Calculated properties

When ordered MoTe$_{1.5}$Se$_{0.5}$ in P3m1, No. 156 (temperature: 600 K) is calculated with r2SCAN+rVV10, the median group velocity v$_g$ of the heat carriers in the most thermally resistive direction is 1.4 km/s and the median lifetime of the phonons responsible for heat conduction along the hardest heat-flow direction is 56 ps.
We ran r²SCAN on YZnAsO in P4/nmm, No. 129 (temperature: 600 K) and found that its median group velocity v$_g$ of the heat carriers in the most thermally resistive direction is 2.5 km/s and its median lifetime of the phonons responsible for heat conduction along the hardest heat-flow direction is 14 ps.
We ran r²SCAN on Sr$_7$Y$_6$SF$_{30}$ in R$\bar{3}$, No. 148 and found that its vib. free energy (50 K) is 45 meV per atom, its vib. free energy (100 K) is 43 meV per atom, its vib. free energy (200 K) is 30 meV per atom, its vib. free energy (298 K) is 8 meV per atom, its vib. free energy (600 K) is -101 meV per atom and its vib. free energy (1000 K) is -303 meV per atom.
We ran r²SCAN on Ba$_5$O(PO$_4$)$_3$ in P6$_3$/m, No. 176 and found that its vib. free energy (50 K) is 72 meV per atom, its vib. free energy (100 K) is 69 meV per atom, its vib. free energy (200 K) is 55 meV per atom, its vib. free energy (298 K) is 33 meV per atom, its vib. free energy (600 K) is -68 meV per atom and its vib. free energy (1000 K) is -255 meV per atom.
We ran r²SCAN on Zn$_3$Al$_2$Te$_6$ in R3, No. 146 (remark: signs depend on the cell's orientation) and found that its d33 coefficient for second-harmonic generation is 49.4 pm/V, its d31 coefficient for second-harmonic generation is -16.8 pm/V, its d11 coefficient for second-harmonic generation is -4.02 pm/V and its d22 coefficient for second-harmonic generation is -0.19 pm/V.
When InRuO$_4$ in P2$_1$/c, No. 14 is calculated with r²SCAN (remark: without LO-TO splitting), the top zone-centre optical mode is 748 cm^-1.
We ran r²SCAN on MgZn2F6 in P42/mnm and found that its √⟨u²⟩ per Cartesian component for Mg at 0 K is 0.050 Å, its √⟨u²⟩ per Cartesian component for Zn at 0 K is 0.042 Å and its √⟨u²⟩ per Cartesian component for F at 0 K is 0.062 Å.
We ran r2SCAN+U on AgCoF5 in C2/c (at 300 K) and found that its percentage ratio of third-order to harmonic forces under classical thermal sampling is 22, its 4ph percentage of the scattering rate of heat-carrying modes is 25 and its Wigner coherence term as a percentage of total κ$_L$ is 28.
When conduction electrons in Li$_2$B$_2$Se$_5$ in C2/c, No. 15 is calculated with r2SCAN + SOC, the S at carrier concentration 1e+18 cm⁻³ and T = 900 K is -637 μV/K, the S at carrier concentration 1e+19 cm⁻³ and T = 900 K is -440 μV/K, the S at carrier concentration 1e+20 cm⁻³ and T = 900 K is -247 μV/K and the S at carrier concentration 1e+21 cm⁻³ and T = 900 K is -84 μV/K.
When SrDy2S4 in Pnma (at 300 K) is calculated with r²SCAN, the percentage ratio of third-order to harmonic forces under classical thermal sampling is 18, the 4ph percentage of the scattering rate of heat-carrying modes is 8 and the Wigner coherence term as a percentage of total κ$_L$ is 8.
When CaTiN$_2$ in Pmmn, No. 59 (temperature: 300 K) is calculated with r²SCAN, the κ$_L$ along a is 7.1 W/m·K, the κ$_L$ along b is 8.8 W/m·K and the lattice thermal conductivity along the c axis is 7.0 W/m·K.
We ran HSE06 + SOC on conduction electrons in AgBO$_2$ in I$\bar{4}$2d, No. 122 and found that its S at carrier concentration 1e+18 cm⁻³ and T = 600 K is -490 μV/K, its S at carrier concentration 1e+19 cm⁻³ and T = 600 K is -295 μV/K and its S at carrier concentration 1e+20 cm⁻³ and T = 600 K is -122 μV/K.
When Cu$_2$Ge$_3$O$_8$ in C2/m, No. 12 (temperature: 300 K) is calculated with r²SCAN, the cutoff frequency for 50% of the phonon heat transport in 100 nm grains is 93 cm^-1 and the cutoff frequency for 90% of the phonon heat transport in 100 nm grains is 265 cm^-1.
When free holes in CaThBr$_6$ in Pmma, No. 51 is calculated with HSE06 + SOC, the maximum PF/τ at 300 K is 4.2 ×10¹⁰ W/(m K² s), the maximum PF/τ at 600 K is 7.9 ×10¹⁰ W/(m K² s) and the maximum PF/τ at 900 K is 11 ×10¹⁰ W/(m K² s).
We ran r²SCAN on TiAl3-type TaPd$_3$ and found that its phonon energy at which the cumulative resistivity at 77 K reaches 50% of its total is 15 meV.
When Fe4Cu3PrO12 in Im-3 is calculated with r2SCAN+U, the vib. free energy (50 K) is 67 meV per atom, the vib. free energy (100 K) is 66 meV per atom, the vib. free energy (200 K) is 59 meV per atom, the vib. free energy (298 K) is 45 meV per atom, the vib. free energy (600 K) is -35 meV per atom and the vib. free energy (1000 K) is -197 meV per atom.